Calculated properties

GLLB-SC predicts that Mg3ZnCd2S3Se3 in Cm (+3% uniaxial strain along [010]) has a hole mass (harmonic mean over directions) of 0.523 m_e.
DFT-PBEsol predicts that NaReO4 in I41/a has a hole mass (harmonic mean over directions) of 3.106 m_e.
DFT-PBE predicts that Zr3TiO8 in I4/mmm (remark: doubtful) has a hole mass (harmonic mean over directions) of 0.675 m_e.
rev-vdW-DF2 predicts that Sn2Ge2SSe3 in Pm has a hole mass (harmonic mean over directions) of 0.355 m_e.
DFT-PBE predicts that ZrSiC2 in R3m has a hole mass (harmonic mean over directions) of 0.789 m_e.
r2SCAN+rVV10 predicts that 1T-hafnium(IV) selenide in P-3m1 (+0.5% biaxial strain parallel to (0001)) has a hole mass (harmonic mean over directions) of 0.563 m_e, an energy relative to the unstrained cell of 0.529 meV/atom and a mean in-plane stress, positive in tension of 0.732 GPa.
DFT-PBEsol gives vacancy-ordered double perovskite potassium bromoplatinate (at p = 2 GPa) (remark: doubtful) a hole mass (harmonic mean over directions) of 0.905 m_e.
DFT-PBE predicts that BeCd2S2Se in P3m1 has a hole mass (harmonic mean over directions) of 0.355 m_e, a shear modulus (Hill average) of 20.99 GPa, a Young's modulus (Hill average) of 56.13 GPa, an elastic constant C11 of 82.04 GPa and an elastic constant C12 of 39.84 GPa.
DFT (r2SCAN) gives TiHfSr2O6 in I4/m (at the lattice parameters of Sr2HfZrO6) (remark: doubtful) a hole mass (harmonic mean over directions) of 1.786 m_e.
optB88-vdW predicts that tetragonal perovskite lead titanium oxide has a hole mass (harmonic mean over directions) of 0.475 m_e.
DFT-PBEsol gives titanium orthosilicate in P2 (remark: doubtful) a hole mass (harmonic mean over directions) of 2.022 m_e.
DFT-PBEsol predicts that AlGaIn2O6 in Cm (remark: doubtful) has a hole mass (harmonic mean over directions) of 2.086 m_e.